Simulation summary

With GGA-PBEsol, we obtain for Ca2RuGa3 (P63/mmc) a volume of 18.7 Å3/atom.
With r²SCAN, we obtain for TlSbO4 (Cmmm) a volume of 13.2 Å3/atom.
With PET-OMat-S (machine-learned potential), we obtain for Ru6Cu2IrCo6 (Cm) (remark: not the ground state) a volume of 12.6 Å3/atom.
Calculations on PdPtSi (P4/nmm) with HSE yield a volume of 14.9 Å3/atom.
Calculations on La8AsP3Se4 (C2) with GGA-PBEsol yield a volume of 27.2 Å3/atom.
With SCAN+rVV10, we obtain for YAgS2 (P3m1) a volume of 22.9 Å3/atom.
With SOGGA11, we obtain for SrYAuSe2S (Pm) a volume of 26.2 Å3/atom.
Calculations on Ni3AgCo2Sn2 (Pm) with PET-OMat-S (machine-learned potential) yield a volume of 13.9 Å3/atom.